DFT results

(110)-oriented Mg₂CdN₂ surface (I4/mmm, no. 139), 8.8 Å thin film by HSE06 hybrid DFT (remark: doubtful: it includes the strain energy of another functional's geometry) → specific surface energy 0.52 J/m²
(112̄0)-oriented Ga₂Al₂P₃As surface (P3m1, no. 156), 9.7 Å thin film by r2SCAN meta-GGA → specific surface energy 0.81 J/m²
(112̄0)-oriented MgYCuP₂ surface (P3m1, no. 156), 12.0 Å thin film by WC (remark: doubtful: it includes the strain energy of another functional's geometry) → specific surface energy 1.24 J/m²
FeCo5 (P4/mmm), (110) surface, 3.5 Å film by PBEsol+SOC → specific surface energy 2.84 J/m²
(100)-oriented VPd surface (Pnma, no. 62), 13.8 Å thin film by r2SCAN meta-GGA → specific surface energy 1.42 J/m²
(101)-oriented CaY₂Au₃ surface (P4/mmm, no. 123), 10.1 Å thin film by HSE06 hybrid DFT (remark: doubtful: it includes the strain energy of another functional's geometry) → specific surface energy 1.14 J/m²
VMnAl2 (F-43m), (110) surface, 16.6 Å film by r²SCAN+rVV10 (remark: doubtful) → specific surface energy 1.20 J/m²
(110)-oriented Fe₃Ni₇ surface (C2/m, no. 12), 13.4 Å thin film by DFT-LDA (remark: doubtful: it includes the strain energy of another functional's geometry) → specific surface energy 3.29 J/m²
(112̄0)-oriented Zn₄S₃Te surface (R3m, no. 160), 3.9 Å thin film by HSE06 hybrid DFT → specific surface energy 0.23 J/m²
(001)-oriented La₃FeC₃ surface (Cmcm, no. 63), 10.9 Å thin film by r2SCAN meta-GGA (remark: doubtful) → specific surface energy 0.93 J/m²
CsVMo2O8 (P-3m1), (10-10) surface, 4.9 Å film by SevenNet-l3i5 (machine-learned potential) → specific surface energy 1.08 J/m²
(110)-oriented ScAu₂Zn surface (Fm3̄m, no. 225), 9.2 Å thin film by DFT (PBEsol) → specific surface energy 1.22 J/m²
(110)-oriented TiNiZnIn surface (F4̄3m, no. 216), 8.7 Å thin film by WC → specific surface energy 1.48 J/m²
BaPd4B (Pnma), (001) surface, 6.0 Å film by HSE06 hybrid DFT (remark: doubtful: it includes the strain energy of another functional's geometry) → specific surface energy 0.85 J/m²
GaB2As2Sb (Imm2), (100) surface, 7.1 Å film by HSE06 hybrid DFT (remark: doubtful: it includes the strain energy of another functional's geometry) → specific surface energy 0.69 J/m²
(100)-oriented NbGeAs surface (P4/nmm, no. 129), 8.9 Å thin film by PET-OMat-S (machine-learned potential) → specific surface energy 1.45 J/m²